[r2SCAN+rVV10] non-crystalline SiO₂ carrying 4.1 Si-CH₃ terminations per nm² of surface, C atom (bonded to 3 H and O; C-O 1.42 Å; one of 2 alike) of intact adsorbed Hf(OMe)4, coverage 0.69 per nm² (remark: one small patch, and a learned potential made the glass): r(C-H) = 1.09 Å, height along the surface normal, measured from the adsorbate-free slab's topmost heavy atom = -3.0 Å